Simulation summary

Al4NP2As (#115) by GGA-PBEsol => V/N 17.8 Å³ per atom
VMo3N4 (#187), [0001], [1-100] shear strain component = +2.4% by r²SCAN => mean nearest-neighbor separation 2.096 Å, smallest first-neighbour distance of molybdenum 2.100 Å, longest Mo bond length in the first coordination shell 2.260 Å
Na3HF2 (Immm) by GGA-PBEsol => frequency of the lowest Γ-point optical mode (negative values denote imaginary frequencies) 150.2 cm^-1, average ε_∞ 2.231, long-wavelength refractive index n_∞ averaged over polarisation directions 1.494
Ta3C2 (R-3m) by r²SCAN => electronic DOS in a window of about ±0.2 eV centered on the Fermi energy 0.268 states/eV per atom, direction-averaged ω_p 5.275 eV, ω_p (basal plane) 4.504 eV, Drude plasma frequency for light polarized along c 6.551 eV, directionally averaged resistivity–mean free path product 13.40 10⁻¹⁶ Ω m², ρ_0λ within the basal plane 17.60 10⁻¹⁶ Ω m²
PdZn3 (#63) by PET-OMat-S (machine-learned potential) => V/N 14.6 Å³ per atom
InGa2BAsP3 (#8) by r²SCAN => calculated band-gap energy 0.52 eV
Ga3Al2N4P (#8), -1% (010) biaxial strain by TASK => calculated band-gap energy 1.63 eV
YAgSe2 (P-3m1) by LDA => formation energy from the elements -1.21 eV atom⁻¹
Ca2Rh3As (#166) by HSE06 => frequency of the lowest Γ-point optical mode (negative values denote imaginary frequencies) 96.70 cm^-1
Ti3MoRu2 (#123) by r2SCAN+rVV10 => V/N 14.7 Å³ per atom
Cs2PoCl6 (Fm-3m) by r²SCAN => ε(0) 6.5
InAl7As5P3 (#160) by r²SCAN => frequency of the lowest Γ-point optical mode (negative values denote imaginary frequencies) 34.75 cm^-1